PBE0-D3(BJ)//ωB97X-D3(BJ) predicts that the reactant complex of the gas-phase abstraction Rh(Me-amd)(CO)2 + F → Rh(CH3NC(CH3)NCH2)(CO)2 + HF (doublet; Me-amd: N,N'-dimethylacetamidinate) (remark: not checked against measurements) has a H$_{rel}$ (298 K, separated reactants as zero) of -227.1 kJ/mol.
r2SCAN+rVV10 predicts that vacancy-compensated Ca-doped Hf$_{0.25}$Zr$_{0.75}$O$_{2}$ (monoclinic, P21/c) with 6.25% Ca on cation sites and 3.12% vacancies on O sites (stress-free, one quasi-random Zr23Hf7Ca2O62 cell) (remark: not checked against measurements) has a min(a$_{pc}$, b$_{pc}$, c$_{pc}$) of 5.134 Å, an intermediate pseudocubic lattice constant of 5.233 Å and a largest pseudocubic lattice parameter of 5.299 Å.
r²SCAN predicts that an O atom (bonded to 3 In and 1 Ga; to 2 In and 1 Ga without the defect; 2.64 Å from the defect) at interstitial H (charge -1; as H on metal; nearest metals In at 1.9 Å, In at 2.0 Å, Zn at 2.7 Å, Ga at 2.9 Å and In at 3.4 Å) in amorphous In-Ga-Zn-O (In:Ga:Zn = 3:1:1) (remark: such values missed their lab check; a learned potential made the glass; usually not the lowest form at this charge) has a ¹⁷O C_Q of -3.30 MHz and a η$_{Q}$ of 0.44.
DD-RSH-CAM predicts that interstitial Ar in Zn2SnO4 (P4122) (remark: the carriers may be the host's own; a lower state may be missing; a further charge may be stable; this method missed its lab check) has a lower limit of the stable charge states of 0.00 e.
HSE06 predicts that S on Ge's site next to a vacancy of Ge in diamond-cubic Ge (Fd-3m) (at the measured lattice, charge -1, spin 1/2, about Cs symmetry) (remark: probably depends on the cell's size; sensitive to the k-mesh) has an integrated spin density summed over all Ge sites of 0.99 electrons and an integrated spin density summed over all S sites of 0.01 electrons.
r2SCAN ΔSCF on r2SCAN+rVV10 geometries predicts that a Si atom (in SiH3; bonded to 3 H, and to 3 Ta of the surface; one of 2 alike) of the adsorbed product of the step Si2H6 → SiH3* + SiH3* on bare Ta(110) surface (coverage 0.81 per nm²) (remark: not checked against measurements; the product may have lower forms) has a vacuum-referenced Si 2p3/2 binding-energy shift (work function of the adsorbate-free surface added) vs. gas-phase Si$_{2}$H$_{6}$ (Si bonded to 3 H and Si) of -2.27 eV, an initial-state component of the Si 2p3/2 binding-energy shift with respect to Si bonded to 3 H and another Si in the free Si$_{2}$H$_{6}$ molecule (vacuum-referenced by adding the adsorbate-free surface's work function) of 0.91 eV and a Si 2p3/2 binding-energy shift due to final-state screening (relative to Si with bonds to 3 H and Si in Si$_{2}$H$_{6}$ vapour, after adding the adsorbate-free surface's work function) of -3.18 eV.
ωB97X-V gives the product complex of the gas-phase ligand exchange MoHCl4 + AlH3 → MoH2Cl3 + AlH2Cl (doublet) a Mo–Cl separation for the bond that undergoes scission in the reaction of 4.46 Å, a MBO of the Mo–Cl bond that breaks in the reaction of 0.00, an Al–H separation for the bond that undergoes scission in the reaction of 2.57 Å, a MBO of the Al–H bond that breaks in the reaction of 0.00, a distance between the Mo and H atoms that become bonded in the reaction of 1.72 Å and a Mo-H MBO (bond formed on reaction) of 0.58.
GGA-PBEsol predicts that Mn_4 on Si(111) terminated with 1 ML CH$_{3}$, counted as one CH$_{3}$ per top Si atom (lowest form found, unreacted with the surface) (remark: the same calculation in r2SCAN+rVV10 missed its lab check; includes a change of depth between the clusters; rests on an intact structure that is metastable against reacting with the surface; a cluster changed between flat and heaped in this method; its magnetic state differs between methods) has a binding energy relative to separate adsorbed clusters of 2 and 2 atoms (positive if bound) of -4.31 eV.
r2SCAN+rVV10 predicts that the band of the O-H stretch of hydrogen-bonded OH bonded to Si (one mode per cell) at the reacting site after the step O-HfCl3* + tBuOH → O-HfCl2(OtBu)* + HCl (earlier: HfCl4 binds at O-H and loses Cl as HCl) on (101)-oriented alpha-cristobalite SiO$_{2}$ with 4.9 Q3 Si-OH surface sites per nm² (1.6 nm² cell) (remark: such values missed their lab check in r2SCAN+rVV10; the product may have lower forms) has a band position (harmonic approximation) of 3319 cm⁻¹ and a harmonic wavenumber with deuterium substituted for hydrogen of 2422 cm⁻¹.
G0W0@ωB97X-D3(BJ)//ωB97X-D3(BJ) predicts that gaseous SnCl(NH2)2 (name: diamidochlorotin) (remark: not checked against measurements) has an IE of occupied level 1, numbered from the top with degenerate levels merged of 8.3 eV, an IE of occupied level 2, numbered from the top with degenerate levels merged of 9.8 eV, an IE of occupied level 3, numbered from the top with degenerate levels merged of 10.4 eV, an IE of occupied level 4, numbered from the top with degenerate levels merged of 10.5 eV, an IE of occupied level 5, numbered from the top with degenerate levels merged of 11.0 eV and an IE of occupied level 6, numbered from the top with degenerate levels merged of 11.4 eV.
rev-vdW-DF2 gives N2 adsorbed on Ir(111) precovered with 1.9 (Cp) per nm² (1.61 nm² cell) (remark: the layer has a lower arrangement that the search missed) a shortest adsorbate-to-substrate N–Ir bond distance of 1.89 Å and a length of the N–N bond in the adsorbed state of 1.13 Å.
HSE06 predicts that the N$_{\mathrm{O}}$–S$_{\mathrm{O}}$ complex in monoclinic HfO$_{2}$ (charge 0, spin 1/2, on the O site with 4 Hf at a mean 2.20 Å and the O site with 3 Hf at a mean 2.08 Å, about C1 symmetry, nucleus: S with 5 Hf at 2.43 to 3.07 Å, 1 N at 2.49 Å and 3 O at 2.62 to 2.72 Å, part of the defect, 2.49 Å from the atom with the most spin) (remark: this charge is never the stable one; the isotropic part lacks core polarization) has a ³³S Fermi contact hyperfine coupling of 66.8 MHz and a ³³S anisotropic hf interaction constant b (A$_{parallel}$ = a$_{iso}$ + 2b) of 40.9 MHz.
DD-RSH-CAM predicts that a Mo$_{\mathrm{i}}$ center in CdTe (remark: a lower state may be missing; a charge may not be stable; a further charge may be stable; this method missed its lab check) has a most positive thermodynamically stable charge state of 3 e.
RPBE predicts that Al at the Au Σ11 (113) symmetric tilt GB with [1$\bar{1}$0] tilt axis (fcc) (one solute atom per 0.71 nm²) (remark: the same calculation in r2SCAN missed its lab check) has an E$_{seg}$ at the most favorable segregation site, relative to a substitutional site in bulk Au (negative if bound) of -0.12 eV.
r²SCAN predicts that polar orthorhombic (Pca21) Hf$_{0.75}$Zr$_{0.25}$O$_{2}$ with Sc on 6.25% of the cation sites and compensating vacancies on 1.56% of the O sites (stress-free, one quasi-random Hf23Zr7Sc2O63 cell, uniform polarization reversal with oxygen crossing the cation planes, through Pbcm) (remark: the same calculation in r2SCAN+rVV10 missed its lab check; real films switch at far lower fields) has an intrinsic coercive field from max. dE/dP along the path, forward switching of 18.4 MV/cm and an E$_{c}$ (intrinsic, max. path slope, backward) of 18.3 MV/cm.
PBEsol on HSE06 geometries gives the Hf$_{\mathrm{Al}}$–V$_{\mathrm{Al}}$ complex in α-Al$_{2}$O$_{3}$ (R$\bar{3}$c) (charge +1, spin 3/2, about C1 symmetry, nucleus: O with 3 Al at 1.84 to 2.00 Å, 3.06 Å from the atom with the most spin) (remark: the ground state is unsure) a ¹⁷O Fermi contact term of -8.10 MHz, a ¹⁷O anisotropic HFCC A$_{aniso}$ (A∥ = A$_{iso}$ + 2A_aniso) of -29.4 MHz, a ¹⁷O quadrupole coupling constant of -8.10 MHz and a site spin magnetisation (Voronoi-cell integration) of 0.570 electrons.
optB88-vdW//rev-vdW-DF2 predicts that CHCHCCHCHCHCCH* → CHCHCCHCHCHCC* + H* on Rh(100) (remark: the same calculation in rev-vdW-DF2 missed its lab check) has an energy barrier for the surface reaction from the adsorbed initial state of 0.91 eV.
LAK on r2SCAN geometries predicts that an O atom (bonded to 1 In and 3 Zn; 2.98 Å from the defect) at an O vacancy holding one H (charge -1; as H on metal; the missing O was bonded to 2 In and 2 Zn; nearest metals In at 1.9 Å, Zn at 2.1 Å, Zn at 2.1 Å, In at 2.2 Å and Zn at 3.5 Å) in amorphous InZnO_x (In/Zn = 1/2) (remark: such values missed their lab check; a learned potential made the glass; it may ionize in a larger cell; metals trap two of the electrons, and in HSE06 such forms are almost never as stable as charge +1; the sign means little, as η is near 1) has a ¹⁷O C_Q of -1.61 MHz.
ωB97M-V with measured sublimation enthalpies and rev-vdW-DF2's formation energy of the solid gives the reaction 4 TiF4(g) + 6 SiH2Cl2(g) → TiSi2(s) + 3 TiCl4(g) + 4 SiF4(g) + 6 H2(g) (remark: this method missed its lab check) a ΔH(298 K) of reaction of -5.39 eV.
ωB97M-V//ωB97X-D3(BJ) predicts that the gas-phase dissociation Cu(nacnac)(C2H4)⁻ (rearranged) → Cu(C2H4) + nacnac⁻ (nacnac: N,N'-dimethyl-2,4-pentanediiminato) (remark: not checked against measurements; the ion is at best metastable) has a dissociation energy D_0 of 2.22 eV.
ωB97X-D3(BJ) gives the transition state of the gas-phase ligand exchange AlF3 + BBr3 → AlBrF2 + BBr2F (singlet path, step 2 of 2) an imaginary-mode wavenumber (magnitude) of 179 cm⁻¹ and a Hirshfeld charge of the first reactant fragment of -0.05 e.
r2SCAN+rVV10 gives Al_5/TiO$_{2}$(110) (rutile, clean surface) (lowest heaped or upright form) (remark: the lowest form lies wholly beneath the top layer; depends on the slab's thickness) a shortest Al-Al bond length in the cluster of 2.72 Å, a d$_{min}$(O_surf) of 1.81 Å, a sum of the Bader charges of the cluster atoms of 6.90 e, a cluster net spin magnetic moment from Hirshfeld analysis of 0.6 μB and an adhesion energy of the cluster to the support, without cluster relaxation energy (positive = attractive) of 11.14 eV.
LAK on r2SCAN geometries gives an O atom (bonded to 3 Ga; 2.91 Å from the defect) at an O vacancy (charge +2; the missing O was bonded to 1 In and 2 Ga; nearest metals Ga at 2.4 Å, Ga at 2.6 Å, In at 2.6 Å, In at 3.0 Å and Ga at 3.1 Å) in amorphous InGaO_x (In/Ga = 1/5) (remark: such values missed their lab check; a learned potential made the glass; includes a lasting rearrangement of the glass) a ¹⁷O C_Q of 5.77 MHz.
LAK on r2SCAN geometries gives a Ga atom (neighbours O at 1.86, 1.87, 1.95, 1.95 and 1.97 Å; nearest metal In at 2.95 Å; 5.31 Å from the defect) at an O vacancy with one H 2.4 Å away (charge 0; as H on metal; the missing O was bonded to 1 In and 2 Ga; the metals nearest to the vacant site are In at 1.8 Å, In at 2.4 Å, Ga at 2.6 Å, Zn at 3.0 Å and Ga at 3.5 Å) in amorphous In-Ga-Zn-O (In:Ga:Zn = 2:1:1) (remark: a learned potential made the glass; this form is never the stable one in HSE06) a local s spin magnetization inside the PAW sphere of 0.001 electrons, a p-orbital spin population in the atom's PAW sphere of 0.001 electrons and an on-site d spin population (PAW sphere) of 0.001 electrons.
r²SCAN predicts that Nb on W's site in amorphous W50Si20N30 (mean over sites) (remark: a learned potential made the glass) has a q$_{Bader}$(Nb) of 1.42 e, a Bader volume of Nb of 12.8 Å3, a magnetic moment per Nb atom of 0 μB and a nearest-neighbour distance from Nb of 2.05 Å.
LDA on r2SCAN+rVV10 geometries predicts that a zero-bias junction of FE ZrO$_{2}$(001) (Pca2_1) with Ti-terminated TiN(111) on both sides (8 cation planes thick, rock-salt TiN strained to fit the film, abrupt single-domain model, polarization counted from cubic fluorite, with 1 O added for each outermost cation at its top interface, polarized toward the top interface) (remark: not checked against measurements; includes any change in the interface's reconstruction) has a relative formation energy ΔE$_{f}$ (stoichiometric interface as zero, O$_{2}$ reservoir at 0 K, uncorrected) of -5.60 eV per O added.
HISS gives a Pt$_{\mathrm{Zr}}$ center in monoclinic ZrO$_{2}$ (P2$_{1}$/c) (net spin 0 μB at charge 0 and 1 μB at charge -1) (remark: one charge is never the lowest (negative U); the host also self-traps holes; such values missed their lab check) a spectral width of the emission at T = 0 K (h⁺ capture, initial q = -1) of 0.67 eV.
LAK on r2SCAN geometries gives an O atom (bonded to 2 Ga and 1 Zn; 3.14 Å from the defect) at an O vacancy holding one H (charge +1; as H on metal; the missing O was bonded to 3 Ga; nearest metals Ga at 1.8 Å, Ga at 1.8 Å, Ga at 2.0 Å, Zn at 2.9 Å and Ga at 3.0 Å) in amorphous GaZnO_x (Ga/Zn = 5/1) (remark: such values missed their lab check; a learned potential made the glass) a ¹⁷O C_Q of 5.34 MHz.
HSE06 gives the N$_{\mathrm{O}}$–V$_{\mathrm{O}}$ complex in beta-Ga$_{2}$O$_{3}$ (on the O site with 4 Ga neighbours at a mean 2.01 Å and the O site with 3 Ga neighbours at a mean 1.87 Å, net spin 0 μB at charge +3 and 1 μB at charge +2) (remark: a lower electronic state was found; the pair isn't bound at some charges; such values missed their lab check) an E(q = +3, R$_{eq}$ of q = +2) − E(q = +3, R$_{eq}$ of q = +3) of 2.32 eV, a S (q = +3, from the q = +2 geometry) of 31, an effective phonon energy ħΩ in charge state +3, along the +3/+2 configuration coordinate of 74 meV and an effective phonon energy ħΩ in charge state +2, along the +3/+2 configuration coordinate of 34 meV.
RPBE + transition-state theory with a kT/h prefactor predicts that a Si dangling bond backed by two O and one Si near the SiO$_{2}$/Si(110) interface (1.4 Å into the amorphous SiO2 from interface 1, total charge 0, reaction: Si-Cl + H2O → Si-OH + HCl) (remark: one path at one site in one model; a higher saddle may be missing; not checked against measurements) has an order of magnitude, log10(k/s⁻¹), of the forward rate with zero-point vibrational energy correction at 125 °C of 1.3, an order of magnitude, log10(k/s⁻¹), of the forward rate with zero-point vibrational energy correction at 400 °C of 6.3, a zero-point-corrected log10 of the reverse reaction rate in s⁻¹ at 125 °C of -1.3 and a zero-point-corrected log10 of the reverse reaction rate in s⁻¹ at 400 °C of 4.7.
r2SCAN on r2SCAN+rVV10 geometries predicts that a Ta atom (in Cl4Ta; bonded to 4 Cl, and to 2 O of the surface) of reacted TaCl5 (split into Cl4Ta (on O and Zn) and Cl (on Zn)) on (0001) face of wurtzite-structure ZnO after hydroxylation, carrying 5.6 OH bridges per nm² (coverage 0.92 per nm²) (remark: the slab has an unscreened polarization field; other products may be lower) has a ground-state partial charge on Ta from Bader analysis of 2.67 e.
B3LYP-D4/C-PCM predicts that the transition state of the first step in aqueous-phase Sn-O cleavage of the SnO model compound Sn(OH)-OSnOH by F⁻ (3 further explicit waters, etchant at 1 mol/L, a path on which the metal first binds the new group; at this point: Sn-F forms) has a d(Sn–O) for the bond to the leaving group of 2.188 Å, an abs(ν$_{imag}$) of 58 cm⁻¹, a bond-forming Sn–F distance of 3.060 Å and an entering group–reaction centre–leaving group angle of 141 °.